First-principles data

stannite Cu2CdGeSe4 (I-42m), (100) surface, 5.7 Å film | r²SCAN | CBM depth below vacuum 4.41 eV
(001) rutile SnO2 surface (P4_2/mnm), film 4.8 angstroms in thickness | revPBE | CBM depth below vacuum 5.35 eV [expt.: SnO2 (P42/mnm): electron affinity 4.8 eV]
(100) t-ZrO2 surface, film 7.2 angstroms in thickness | PBE0@PBE | CBM depth below vacuum 1.41 eV [expt.: ZrO2 (phase not stated): electron affinity 2.07 eV]
(11-20) KSr2AsI2 surface (P-6m2), film 9.0 angstroms in thickness | PBEsol+D3(BJ) | CBM depth below vacuum 1.83 eV
anhydrite (CaSO4) (Cmcm), (100) surface plane, film 3.5 angstroms in thickness | r²SCAN | CBM depth below vacuum 1.58 eV
HfSSe (P3m1), sheet, 5 layers | HSE06@PBE (remark: doubtful) | CBM depth below vacuum 4.81 eV
SnGeO4 (P-421m), (100) surface, 9.2 Å film | PBEsol | CBM depth below vacuum 6.35 eV
(001) bronze-phase TiO2 surface, film 18.8 angstroms in thickness | PBEsol | CBM depth below vacuum 4.42 eV [expt.: TiO2 (rutile, P42/mnm): electron affinity 4 eV]